Simulation summary

r2SCAN molecular dynamics gives one impact of a neutral 5 eV Ar atom on graphite(0001) (incident at 60° from the normal, on a line that passes 1.38 Å from C at the top and 1.31 Å from C at the top, slab at 0 K) (remark: the total energy wasn't well conserved; one trajectory, not a mean) a greatest recoil energy of any of the slab's C atoms of 0.22 eV.